compound	space group	system	theory	remark	result
TaNbAsP (010) surface	Imm2	6.8 Å film	RPBE	doubtful: it includes the strain energy of another functional's geometry	surface energy γ 2.2 J/m^2
Li₂VAlO₄	-	slab model of the (100) surface, about 10 Å thick (on the ordered crystal's own axes), with Cr for the outermost V	DFT-r2SCAN	-	DOS near EF (about ±0.2 eV) 0.246 states/eV per atom; spin polarization near the Fermi level 100 %; largest atomic spin magnetic moment 2.628 Bohr magnetons
FeNiCl₄	C2/m	ultrathin sheet, 1 layer	rev-vdW-DF2	-	mean nearest-neighbor separation 2.407 Å; thickness between the outermost atoms 2.752 Å; a 3.466 Å; lattice constant b 6.041 Å
body-centered cubic strontium (001) surface	-	11.7 Å film	r²SCAN+rVV10	-	DOS near EF (about ±0.2 eV) 1.621 states/eV per atom
KSbO3	R-3	-	DFT-PBEsol	-	calculated Eg (direct) 3.061 eV
Hf₃Ta₂S₆Se₄	P3m1	Bi-on-Se substitution (site 4 of 4), 1 in 12	PBE+D3(BJ)	-	a 3.520 Å; lattice parameter c 29.85 Å; mean dopant–neighbour distance over the 3 closest atoms 3.045 Å; atomic volume change ΔΩ/Ω0 0.372 %
Zr₂Sn₂S₇Se	P3m1	-	r²SCAN+D3(BJ)	-	calculated widest gap in the density of states around EF 0.782 eV; calculated occupied-unoccupied gap 0.782 eV
Sr₂TiMnO₆	P4/mmm	-	DFT-PBEsol	not the ground state	largest atomic spin magnetic moment 2.492 Bohr magnetons
Cu₆SnSi	Pmm2	-	DFT-PBE	-	a 4.202 Å; lattice constant b 5.548 Å; lattice parameter c 4.603 Å; density 8.173 g/cm3; mean nearest-neighbor separation 2.569 Å; average bond length from Si to its 12 closest atoms 2.621 Å
In₂GaAs₂Sb (100) surface	Imm2	8.6 Å film	HSEsol	-	ionization potential 5.3 eV
RuCu4Al10	R-3m	-	MACE-MPA-0 (machine-learned potential)	-	E_form -0.2 eV/atom
δ-zinc chloride (100) surface	-	6.4 Å film	TPSS	-	ionization potential 7.5 eV